We ran LDA on r2SCAN geometries on slip by 1/6[11-2] on (111) in CdSe (F-43m) (in the glide set) (remark: not checked against measurements) and found that its unstable stacking energy, atoms relaxed only perpendicular to the fault plane is 669 mJ/m² and its GSFE at full slip (normal relaxation only) is 9.9 mJ/m².
We ran PBEsol on r2SCAN geometries on glide on (10-10) with slip vector 1/3[-12-10] in hexagonal gallium(III) nitride (P63mc) (n-type with n = 2×10²⁰ /cm³, glide between planes spaced 1.84 Å) (remark: not checked against measurements) and found that its unstable stacking energy, atoms relaxed only perpendicular to the fault plane is 2352 mJ/m².
We ran r²SCAN on [100](010) slip in orthorhombic copper germanide (Pmmn) (slip between neighbouring atomic layers 2.08 Å apart, cell setting with b < c < a) (remark: not checked against measurements) and found that its unstable stacking energy, atoms relaxed only perpendicular to the fault plane is 649 mJ/m², its fractional slip displacement at the energy maximum, relaxed only along the plane normal is 0.27 and its peak restoring shear stress from the GSFE curve, normal-only relaxation is 7.72 GPa.
We ran r²SCAN on glide on (0001) with slip vector 1/3[1-100] in hexagonal silicon carbide (P63mc) (6H glide set, stretched 3% along the plane normal, with the work term of the constant normal stress included) (remark: not checked against measurements) and found that its unstable stacking energy, atoms relaxed only perpendicular to the fault plane is 2923 mJ/m², its fractional slip displacement at the energy maximum, relaxed only along the plane normal is 0.5, its peak restoring shear stress from the GSFE curve, normal-only relaxation is 52.52 GPa and its GSFE at full slip (normal relaxation only) is 2.1 mJ/m².